DFT results

gas-phase reaction TaCl5(NCMe) → TaCl5 + MeCN, NCMe: acetonitrile | PBE0-D3(BJ) | Ta-N distance to the leaving ligand in the reactant 2.270 Å | total Wiberg-Mayer bond order to the leaving ligand 0.36 | relaxed force constant of the bond that breaks 102 N/m | Bader charge on the leaving ligand in the reactant 0.07 e | electronic dissociation energy to unrelaxed fragments 118 kJ/mol
the gas-phase reaction TaF4(NMe2) → TaF4 + NMe2 | PBE0-D3(BJ) | Ta-N distance to the leaving ligand in the reactant 1.937 Å | total Wiberg-Mayer bond order to the leaving ligand 1.12 | relaxed force constant of the bond that breaks 398 N/m | Bader charge on the leaving ligand in the reactant -0.39 e | electronic dissociation energy to unrelaxed fragments 415 kJ/mol
the gas-phase reaction Ta(NEt)(NEt2)3 → Ta(NEt)(NEt2)2 + NEt2 | PBE0-D3(BJ) | Ta-N distance to the leaving ligand in the reactant 2.002 Å | total Wiberg-Mayer bond order to the leaving ligand 0.91 | relaxed force constant of the bond that breaks 318 N/m | Bader charge on the leaving ligand in the reactant -0.56 e | electronic dissociation energy to unrelaxed fragments 416 kJ/mol
gas-phase reaction TaCl5(NHMe2) → TaCl5 + HNMe2 | PBE0-D3(BJ) | Ta-N distance to the leaving ligand in the reactant 2.373 Å | total Wiberg-Mayer bond order to the leaving ligand 0.36 | relaxed force constant of the bond that breaks 98 N/m | Bader charge on the leaving ligand in the reactant 0.12 e | electronic dissociation energy to unrelaxed fragments 179 kJ/mol